First-principles data

| formula | space group | case | theory | result |
|---|---|---|---|---|
| Ta2V2CN3 | P3m1 | - | SCAN | DOS near E_F (about ±0.2 eV) 0.407 states/eV per atom |
| tetragonal PtCuAl2 | I4/mmm, no. 139 | - | PBEsol | DOS near E_F (about ±0.2 eV) 0.216 states/eV per atom; average Fermi velocity 11.29 10⁵ m/s; polycrystalline shear modulus in the Voigt-Reuss-Hill approximation 35.70 GPa; Hill Young's modulus E_H 100.1 GPa; stiffness matrix element C11 268.7 GPa; stiffness matrix element C12 76.04 GPa |
| ZrNbV4 | F-43m | - | r2SCAN | DOS near E_F (about ±0.2 eV) 1.815 states/eV per atom |
| tetragonal Hf2GaSb3 | P-4m2, no. 115 | under 3 GPa | WC | DOS near E_F (about ±0.2 eV) 0.357 states/eV per atom |
| orthorhombic OsPt5 | Cmmm, no. 65 | - | LDA | DOS near E_F (about ±0.2 eV) 1.320 states/eV per atom |
| hexagonal ScPdGa | P-6m2, no. 187 | - | HSE12 | DOS near E_F (about ±0.2 eV) 0.390 states/eV per atom; average Fermi velocity 6.385 10⁵ m/s |
| rhombohedral TiMo2Si2C5 | R3m, no. 160 | +2% (0001) biaxial strain | PBEsol | DOS near E_F (about ±0.2 eV) 0.407 states/eV per atom; strain energy 10.30 meV/atom; average in-plane normal stress (+ tensile, − compressive) 6.891 GPa |
| rhombohedral Ga2Sb2S3Te3 | R-3m, no. 166 | - | optB88-vdW | DOS near E_F (about ±0.2 eV) 0.224 states/eV per atom |
| orthorhombic AuAg2 | Immm, no. 71 | - | PBEsol | DOS near E_F (about ±0.2 eV) 0.251 states/eV per atom; average Fermi velocity 12.31 10⁵ m/s; polycrystalline shear modulus in the Voigt-Reuss-Hill approximation 35.40 GPa; Hill Young's modulus E_H 97.78 GPa; ν_H 0.381; isotropic aggregate V_P 3.673 km s⁻¹ |
| orthorhombic Sb4GaP4As | Imm2, no. 44 | - | PBEsol | DOS near E_F (about ±0.2 eV) 0.329 states/eV per atom |
| tetragonal Zr3FeZn2 | P4/mmm, no. 123 | - | r2SCAN+rVV10 | DOS near E_F (about ±0.2 eV) 0.590 states/eV per atom; spin polarization ratio near the Fermi energy 9.37 %; max. atomic spin moment m_s 1.726 μ_B |
| epsilon-Ag3Sn | Pmmn | +0.75% uniaxial strain along [010] | TM | DOS near E_F (about ±0.2 eV) 0.249 states/eV per atom |
| tetragonal Zr2PdCu | P4/mmm, no. 123 | - | AM05 | DOS near E_F (about ±0.2 eV) 1.071 states/eV per atom; average Fermi velocity 3.404 10⁵ m/s |
| hexagonal MoNiRu | P-6m2, no. 187 | at the lattice parameters of MoNiCu | HSE06 | DOS near E_F (about ±0.2 eV) 0.619 states/eV per atom; spin polarization ratio near the Fermi energy -11.57 %; max. atomic spin moment m_s 0.951 μ_B |
| Ba3CuN2O | P4/mmm | - | LDA | DOS near E_F (about ±0.2 eV) 0.436 states/eV per atom; polycrystalline shear modulus in the Voigt-Reuss-Hill approximation 32.82 GPa; Hill Young's modulus E_H 86.71 GPa; stiffness matrix element C11 124.1 GPa; stiffness matrix element C12 58.07 GPa; stiffness matrix element C13 47.76 GPa |
| tetragonal Fe3Co4Ge | P4/mmm, no. 123 | under 2 GPa | HLE17 | DOS near E_F (about ±0.2 eV) 0.500 states/eV per atom; spin polarization ratio near the Fermi energy -46.22 %; max. atomic spin moment m_s 2.992 μ_B |
| tetragonal Mg2LaZn2 | I4/mmm, no. 139 | biaxially strained by -3% in the (110) plane, cell otherwise fixed | vdW-DF2 | DOS near E_F (about ±0.2 eV) 0.909 states/eV per atom; strain energy 16.13 meV/atom; average in-plane normal stress (+ tensile, − compressive) -3.919 GPa |
| trigonal Sn2PbSi | P3m1, no. 156 | - | r2SCAN | DOS near E_F (about ±0.2 eV) 0.170 states/eV per atom |
| tetragonal GeP | - | - | r2SCAN | DOS near E_F (about ±0.2 eV) 0.193 states/eV per atom; average Fermi velocity 15.49 10⁵ m/s; orientationally averaged unscreened plasma frequency 8.232 eV; Drude ħω_p (ab-plane component) 9.843 eV; c-axis Drude plasma frequency 3.086 eV; direction-averaged ρλ 11.27 10⁻¹⁶ Ω m² |
| tetragonal BaCaGa | I4mm, no. 107 | - | PBEsol+SOC | DOS near E_F (about ±0.2 eV) 0.771 states/eV per atom; average Fermi velocity 3.939 10⁵ m/s |
| tetragonal YTi2N3 | I4/mmm, no. 139 | under 1.5 GPa | r2SCAN | DOS near E_F (about ±0.2 eV) 0.400 states/eV per atom |
| rhombohedral Sr2Zn3Ge | R-3m, no. 166 | - | PBEsol | DOS near E_F (about ±0.2 eV) 0.524 states/eV per atom; orientationally averaged unscreened plasma frequency 5.317 eV; Drude ħω_p (ab-plane component) 4.718 eV; c-axis Drude plasma frequency 6.347 eV; direction-averaged ρλ 12.08 10⁻¹⁶ Ω m²; ρ_0λ within the basal plane 14.07 10⁻¹⁶ Ω m² |
| monoclinic ZrTiSe4 | P2/m, no. 10 | uniaxial [010] strain of -3% | LDA | DOS near E_F (about ±0.2 eV) 0.235 states/eV per atom |
| orthorhombic Er2Ni2Al | Immm, no. 71 | - | HSE06 | DOS near E_F (about ±0.2 eV) 0.462 states/eV per atom; spin polarization ratio near the Fermi energy -0.18 %; max. atomic spin moment m_s 3.027 μ_B |